Crystal	Space group	Case	Method	Remark	Result
α-cristobalite GeO2	-	-	LDA	-	harmonic average of the effective mass of holes over crystal directions 2.373 mₑ
VPd4Au3	Fmmm	-	r²SCAN	-	a-axis lattice constant 5.687 Å; lattice parameter b 5.692 Å; cell length c 15.61 Å; density 14.03 g/cm^3; average nearest-neighbor distance ⟨dNN⟩ 2.767 Å; shortest center-to-vertex distance in the V coordination polyhedron 2.741 Å
ordered In0.5Ga0.5As0.25Sb0.75	R-3m	-	LDA	-	E_f -0.01 eV per atom
Sn2NiCu2Ag3	R3m	at 4 GPa	LDA	-	electronic DOS in a window of about ±0.2 eV centered on the Fermi energy 0.312 states/eV per atom
H2TeNF5	P2_1	at 1.5 GPa	PBEsol+D3	-	calculated electronic band gap 2.18 eV
CdMn3Se2Te2	R3m	at 1 GPa	r²SCAN	not the ground state	net magnetization 1.87 μ_B/atom
Ti2EuLaO6	P4/mmm	-	PET-OMat-S (machine-learned potential)	-	G_Hill 84.79 GPa; polycrystalline Young's modulus (Hill) 219.0 GPa; elastic modulus C11 317.6 GPa; elastic modulus C12 102.6 GPa; elastic modulus C13 103.3 GPa; elastic modulus C33 319.1 GPa
GaCoNiRu	F-43m	-	LDA	-	net magnetization 0.44 μ_B/atom